Compound  Space group  Method  Shear modulus [GPa]  Young's modulus [GPa]  Poisson ratio  Density [g/cm³]  Hydrostatic bulk modulus [GPa]  Universal anisotropy index
orthorhombic calcium ruthenium silicide CaRu4Si2  Cmmm, #65  r2SCAN meta-GGA  121  296  0.22  7.59  178  0.12
tetragonal barium copper antimonide BaCu2Sb2  P4/nmm, #129  r2SCAN meta-GGA  27.6  72.4  0.31  7.14  63.3  0.16
trigonal intermetallic Ca2PdAu6  P-3m1, #164  r2SCAN meta-GGA  17.9  50.8  0.42  12.4  102  2.8
monoclinic intermetallic Mg16GaAl12  Cm, #8  r2SCAN meta-GGA  25.4  65.9  0.30  2.29  54.6  0.49
monoclinic scandium tungsten ruthenium carbide Sc2WRuC3  Cm, #8  r2SCAN meta-GGA  107  267  0.26  7.57  174  0.48
tetragonal copper niobium vanadium selenide Cu6NbVSe8  P-42m, #111  r2SCAN meta-GGA  24.3  60.4  0.24  5.41  39.0  0.23
rhombohedral Y3Ag3SbS8  R-3m, #166  r2SCAN meta-GGA  18.6  50.7  0.36  4.73  58.3  3.2
monoclinic intermetallic Pd3AgZn  C2/m, #12  r2SCAN meta-GGA  42.3  116  0.37  10.9  151  2.6